Task: estimate the r2SCAN result for Ti₂WGe₆ (space group C222, no. 21).
Answer: mean Bader basin volume (Ti) 10.4 Å³, mean Bader basin volume (W) 16.9 Å³ and mean Bader basin volume (Ge) 16.9 Å³

Task: estimate the r2SCAN result for NbCoNi₂ (space group P4/mmm, no. 123).
Answer: nearest neighbours (Nb–Co) 2.52 Å and nearest neighbours (Ni–Ni) 2.52 Å

Q: What does r2SCAN give for Rb₂Al₂Si₃O₁₀ (space group Fdd2, no. 43)?
A: The electrons per atom (filled shells, Rb 4p) is 6.0, the band centre from the valence band top (filled shells, Rb 4p) is -8.56 eV, the electrons per atom (filled shells, Al 3p) is 0.7, the band centre from the valence band top (filled shells, Al 3p) is -3.33 eV, the electrons per atom (filled shells, Si 3p) is 0.9 and the band centre from the valence band top (filled shells, Si 3p) is -4.00 eV.

Q: What does r2SCAN give for YMgAlS4 (space group Imma)?
A: The electrons per atom (filled shells, Y 4d) is 1.8, the electrons per atom (filled shells, Al 3p) is 1.5, the electrons per atom (filled shells, S 3p) is 5.0 and the band centre from the valence band top (filled shells, S 3p) is -1.91 eV.

Q: What does r2SCAN give for Ba₂LaPdO₆ (space group Fm3̄m, no. 225)?
A: The mean Bader charge (Ba) is 1.59 e, the mean Bader charge (La) is 2.05 e, the mean Bader charge (Pd) is 1.65 e and the mean Bader charge (O) is -1.15 e.

Q: What does r2SCAN give for HgAl₂O₄ (space group I4̄, no. 82)?
A: The volume is 14 Å³/atom.

Task: estimate the r2SCAN result for Zr₃CoAl₃Sn₂ (space group P6̄2m, no. 189).
Answer: field gradient Vzz (Zr) -2.81 ×10²¹ V/m², field gradient's asymmetry (Zr) 0.30, quadrupole coupling size (Zr) 11.9 MHz, highest NQR line (Zr) 3.52 MHz, field gradient Vzz (Co) 1.22 ×10²¹ V/m² and field gradient's asymmetry (Co) 0.00

Task: estimate the r2SCAN result for MgRuAl (space group I4mm, no. 107).
Answer: wavelength (dip in reflectance) 580 nm and reflectance (dip in reflectance) 41 %

Task: estimate the r2SCAN+U shifted to the HSE06 gap result for Na2LiCeI6 (space group R3).
Answer: refractive index at long wavelengths 1.81, electronic permittivity 3.28, refractive index at 589 nm 1.85, birefringence at long wavelengths 0.004, birefringence at 589 nm 0.005 and Abbe number 32

Task: estimate the r2SCAN result for CoRuIr₂ (space group P4/mmm, no. 123).
Answer: bulk modulus 310 GPa

Q: What does r2SCAN give for Ti4AlAsN2 (space group P-6m2)?
A: The energy of formation is -1.3 eV/atom.

Q: What does r2SCAN give for LaAgSn₂ (space group P4/nmm, no. 129)?
A: The mean Bader basin volume (La) is 23.4 Å³, the mean Bader basin volume (Ag) is 21.6 Å³ and the mean Bader basin volume (Sn) is 30.7 Å³.